First-principles data

DFT-HSE06 predicts that rhombohedral WFe$_{6}$O$_{12}$ in R-3 has a calculated band gap of 3.22 eV.
r2SCAN+U gives orthorhombic Cr$_{3}$BO$_{6}$ in Pnma a calculated band gap of 2.70 eV.
DFT-r2SCAN gives cubic CuCoFe$_{2}$ in Fm-3m a calculated band gap of 0.00 eV.
r2SCAN+U+rVV10 predicts that monoclinic CrMn$_{2}$SbS$_{6}$ in C2/m has a calculated band gap of 0.00 eV.